{"compound": "GeSb2O5", "space_group": "Cmc21", "method": "r²SCANh", "calculated band gap [eV]": 3.6}
{"compound": "palmierite-type Ba3(PO4)2", "method": "DD-r²SCANH with spin-orbit coupling", "calculated band gap [eV]": 8.8}
{"compound": "K2ReN3", "space_group": "Cmcm", "method": "DD-r²SCANH with spin-orbit coupling", "calculated band gap [eV]": 2.0}
{"compound": "double perovskite Ba2ScNbO6", "space_group": "Fm-3m", "method": "DD-r²SCANH with spin-orbit coupling", "calculated band gap [eV]": 4.9}